crystal; space group; case; theory; remark; resonant phonon-scattering frequency [THz]
β-CSi; -; H-on-C substitution, charge state 0, 1 unpaired spin, H displaced from the lattice site; PBEsol (partly with r²SCAN force constants) + T-matrix; "not checked against measurements; leaves out scattering by the defect's spin or reorientation; from a small supercell, whose images affect the defect strongly"; 4.7
C; Fd-3m, no. 227; substitutional Pt, charge state +2; r²SCAN + T-matrix; not checked against measurements; 4.8